Simulation summary

OFR2 predicts that a neutral In vacancy in Ni2CuIn in I-4m2 (32-atom cell) (remark: doubtful: the average over energy may be far from the value at the Fermi level itself, and can even change the other way) has a DOS near E_F (about ±0.4 eV) of 0.960 states/eV per atom.